Simulation summary

When the band of the bend of NH bonded to two Si (the higher in wavenumber of 2 such; one mode per cell) at the reacting site after the step Ru(chd)(CO)3 → Ru(chd)(CO)2* + CO (chd = 1,3-cyclohexadiene) on (0001) surface of β-Si3N4 bearing 6.0 NH2 and 6.0 NH per square nanometer (lateral cell size 1.5 nm²) is calculated with DFT (PBEsol) (remark: such values missed their lab check in r2SCAN+rVV10; the product may have lower forms), the harmonic frequency is 1147 cm-1.
When a C atom (bonded to 3 H and N; one of 6 alike) of intact adsorbed ZrCp(NMe2)3 on pristine NiSi(010) in the Pnma setting with b as the smallest lattice parameter (adsorbate coverage of 0.44 per nm²) is calculated with RPBE ΔSCF on r2SCAN+rVV10 geometries (remark: its lab check passed, but had no case like this; the thin slab distorts; the surface is metastable, as it has a lower form; partly dissociated, with a bond stretched by over 18%; a charge-transfer final state, so the main line may lie higher), the C 1s BE (vs. E_F, one-point calibration to experiment) is 286.09 eV.
We ran harmonic transition-state theory on rev-vdW-DF2 on the reaction Ir(EtCp)(cod)* + O* → Ir(EtCp)* + cyclo[CH(O)CH2CH2CHCHCH2CH2CH]* on Ir(111) precovered with 5.0 O per nm² (1.61 nm² cell, cod: 1,5-cyclooctadiene) (remark: this method missed its lab check on clean surfaces' barriers; DFT didn't follow the whole path; may be too fast, as any rise to the separated fragments isn't counted) and found that its log10 of the forward rate constant in s⁻¹ at 200 °C, per site at unit coverages is -9.3, its log10 of the forward rate constant in s⁻¹ at 300 °C, per site at unit coverages is -5.2 and its log10 of the forward rate constant in s⁻¹ at 400 °C, per site at unit coverages is -2.3.
When the third transition state in the aqueous cleavage of the Si-C bond of Si(OH)F2-CH2SiH3 (a cluster model of SiC or SiCO) by two HF (3 further explicit waters, etchant at 1 mol/L, its parts already together, associative path; at this point: Si-C breaks and 3 H transfers) is calculated with ωB97M-V/SMD//B3LYP-D4, the WBI(Si–C_leaving) is 0.47, the IAO partial charge of the central Si is 1.94 e and the IAO charge on the leaving C is -1.12 e.
We ran r2SCAN on HSE06 geometries on an Y atom occupying a Zr lattice site complexed with an Al atom occupying a Hf lattice site in HZO [Pc, #7] (polar orthorhombic, layer-by-layer Hf/Zr ordering on (001), defect charge -1, total spin 1/2, defect point group ≈ C1) (remark: this charge is never the stable one) and found that its summed spin population Σρ(Al) is -0.01 electrons, its summed spin population Σρ(Hf) is -0.01 electrons, its summed spin population Σρ(O) is 1.03 electrons, its summed spin population Σρ(Y) is 0.00 electrons and its summed spin population Σρ(Zr) is -0.01 electrons.
When polar orthorhombic (Pca21) ZrO2 with uncompensated vacancies on 3.12% of the O sites ((001) film at 0% biaxial strain, Zr32O62 cell, uniform polarization reversal with oxygen crossing the cation planes, through Pbcm) is calculated with HSE06 on r2SCAN+rVV10 geometries (remark: not checked against measurements), the ΔE_sw (switching barrier) is 147.9 meV per formula unit.
We ran HSE06 (partly with r2SCAN force constants) + T-matrix and Boltzmann transport on the Ni interstitial in c-indium oxide (charge state +4, free-carrier scattering neglected, defect concentration 1 × 10²⁰ cm⁻³) (remark: the same calculation in r2SCAN missed its lab check on dopants that give free carriers; the defect's scattering is probably a little low) and found that its κ_ph at T = 200 K is 10.8 W m-1 K-1, its κ_ph at T = 400 K is 6.28 W m-1 K-1 and its κ_ph at T = 600 K is 4.73 W m-1 K-1.
We ran RPBE//rev-vdW-DF2 on the reaction SiN(C(CH3)(NCH(CH3)2))(CH(CH3)2)* → iPr-amd* + Si* on Co/Si-terminated CoSi2(110) (iPr-amd: N,N'-diisopropylacetamidinate) (remark: not checked against measurements) and found that its reaction energy at infinite separation of the adsorbed species is 0.54 eV.